According to r2SCAN+rVV10, an M-phase (P21/c) Hf0.5Zr0.5O2 (-111) film with 6 layers of metal ions and vacuum on both sides (Hf and Zr in alternate planes, bare, doped with 1 La for Hf and 1 F for O per 44 Å² cell, dopants in the second cation layer) (remark: not checked against measurements) has a mean change on doping in the bond vectors of cation layer 1 (counted from the face near the dopants) of 0.16 Å, a mean change on doping in the bond vectors of cation layer 2 (counted from the face near the dopants) of 0.25 Å, a mean change on doping in the bond vectors of cation layer 3 (counted from the face near the dopants) of 0.10 Å, a mean change on doping in the bond vectors of cation layer 4 (counted from the face near the dopants) of 0.03 Å, a mean change on doping in the bond vectors of cation layer 5 (counted from the face near the dopants) of 0.01 Å and a mean change on doping in the bond vectors of cation layer 6 (counted from the face near the dopants) of 0.00 Å. According to r2SCAN on r2SCAN+rVV10 geometries, 2H-WSe2 (space group P63/mmc) with Mn replacing 4.17% of the W atoms (6.7×10²⁰ cm⁻³) (bulk layered crystal, periodic array of neutral dopants, at the undoped r2SCAN+rVV10 lattice, site symmetry mm2, no spin-orbit coupling) (remark: not checked against measurements; another form is close in energy, and other methods may prefer it) has a magnetic moment per dopant of 1 μB, a magnetic moment on Mn of 2.42 μB and a magnetic moment on Mn's neighbors of -0.41 μB. At the RPBE on r2SCAN geometries level, Ti_Si in trinickel silicide (space group Pm-3m) (rich limits set by the pure elements or spontaneous vacancies, ignoring other compounds) (remark: not checked against measurements) shows a solution energy (Ni-rich, Ti from bulk Ti) of -1.61 eV and a solution energy (Si-rich, Ti from bulk Ti) of 0.09 eV. According to HSE06 on r2SCAN geometries, a Ga atom (neighbours O at 1.82, 1.83 and 1.83 Å; H at 1.64 Å; nearest metal Ga at 3.14 Å; 1.64 Å from the defect) at an O vacancy holding two H (charge +2; as one H on metal and a hydroxyl; the missing O was bonded to 1 In and 2 Ga; nearest metals Ga at 1.9 Å, In at 2.1 Å, Ga at 2.5 Å, In at 3.1 Å and Ga at 3.5 Å) in amorphous mixed oxide of indium, gallium and zinc in the atomic proportions 2:3:1 (remark: such values missed their lab check; a learned potential made the glass; the sign means little, as η is near 1) has a quadrupole coupling C_Q of ⁷¹Ga of 7.3 MHz and a field-gradient asymmetry η of 0.96. According to HSE06 on r2SCAN geometries, interstitial Na at the threading screw (c-type) dislocation in zinc monoxide (space group P6_3mc) (Burgers vector [0001], line along [0001], lowest core structure found, one defect per 10.4 Å of line) (remark: the same calculation in r2SCAN missed its lab check in Si; the core shifts or is rebuilt, so it depends on the defects' spacing) has a binding energy to the dislocation (positive if they attract, Fermi level 0.39 eV above the valence band) of 2.02 eV and a binding energy to the dislocation (positive if they attract, Fermi level 2.42 eV above the valence band) of 2.02 eV. At the r2SCAN level, an O atom (bonded to 3 In and 1 Ga; 2.73 Å from the defect) at an O vacancy (charge +2; the missing O was bonded to 3 In and 1 Ga; nearest metals In at 2.2 Å, Ga at 2.2 Å, In at 2.3 Å, In at 2.5 Å and In at 3.3 Å) in amorphous In-Ga-O with In:Ga = 3:1 (remark: not checked against measurements; a learned potential made the glass; the structure isn't a minimum in HSE06; without the cell's charged background, about 0.2 eV higher per unit of positive charge; with the core hole its sign may differ) shows an initial-state O 1s binding-energy shift (relative to its element's mean in the defect-free film) of 0.44 eV and an initial-state O 1s binding-energy shift (relative to the same atom without the defect) of 0.65 eV. At the r2SCAN+rVV10 level, a Pbcn Hf0.5Zr0.5O2 (111) slab in vacuum (5 cation layers) (indexed on a 4.9 × 5.7 × 5.2 Å cell, Hf and Zr in alternate planes, with 4 H2O taken up on each face per 48 Å² cell) (remark: this method missed its lab check; the bare film is only metastable) shows an energy change from the bare film (per H2O taken up, negative if favorable) of -1.444 eV. At the r2SCAN level, sulfur-doped c-BN (F-43m) (S on 6.25% of N sites, 5.3×10²¹ S atoms per cm³) (periodic array of neutral dopants, at the undoped r2SCAN lattice, no spin-orbit coupling) (remark: the same calculation in HSE06 missed its lab check) shows an optical effective mass (undoped host with as many electrons in rigid bands) of 0.481 m_e and a unscreened plasma energy (undoped host with as many electrons in rigid bands) of 3.90 eV.